First-principles data

When orthorhombic Nb6Ta5Zr in Immm is calculated with r²SCAN, the average Zr Bader charge is 0.91 e, the average Ta Bader charge is -0.18 e and the average Nb Bader charge is 0.00 e.
When orthorhombic Al4AgRhY2 in Amm2 is calculated with r²SCAN, the Im ε_inter at ħω = 3 eV is 12 and the Im ε_inter at ħω = 5 eV is 9.1.
When Sc8P3Se4S in R-3m is calculated with r²SCAN, the lightness in the CIE L*a*b* color space is 55, the CIELAB a* (+ red, − green) is 1, the b* value is -6 and the chroma C* is 6.
When orthorhombic GaMn2YSr2O7 in Ima2 is calculated with r2SCAN+U, the electron effective mass along [001] is 0.51 m_e, the electron effective mass along b is 0.54 m_e and the effective electron mass in the a direction is 1.3 m_e.